Computed values

We ran r2SCAN+rVV10 on WOBr$_{3}$ in C2/m and found that its formation enthalpy is -1.07 eV per atom. Measurements on WOBr3 (phase not stated) find a formation enthalpy of -1.09 eV/atom (single crystal).
We ran r2SCAN on ZrNbMo4 in P4/mmm and found that its formation enthalpy is -0.08 eV per atom.
When RhTeI in C2/m is calculated with r2SCAN+rVV10, the formation enthalpy is -0.42 eV per atom.
We ran PBE on Pd$_{5}$Bi$_{3}$ in P6$_{3}$/mcm and found that its formation enthalpy is -0.24 eV per atom.
We ran r2SCAN+rVV10 on NaCl-type NdSe and found that its formation enthalpy is -2.13 eV per atom. Measurements on it find a formation enthalpy of -359.82 kJ/mol.
When LiZr$_{2}$N$_{3}$ in C2/m is calculated with PBEsol, the formation enthalpy is -1.56 eV per atom.
When rock-salt AgCl is calculated with r2SCAN, the formation enthalpy is -0.64 eV per atom. Experimentally, it has a formation enthalpy of -127.07 kJ/mol (cerargyrite, 298 K).
When ScSeI in Pmmn is calculated with r2SCAN+rVV10, the formation enthalpy is -1.74 eV per atom.
We ran r2SCAN on LiBeAlF$_{6}$ in P1 and found that its formation enthalpy is -3.51 eV per atom.
We ran r2SCAN+rVV10 on Pb$_{2}$SiSe$_{4}$ in Pnma and found that its formation enthalpy is -0.55 eV per atom.
When ZrTi$_{4}$C$_{2}$N$_{3}$ in R$\bar{3}$m is calculated with PBEsol, the formation enthalpy is -1.51 eV per atom.
We ran r2SCAN+rVV10 on Rb$_{2}$MgBr$_{4}$ in I4/mmm and found that its formation enthalpy is -1.88 eV per atom.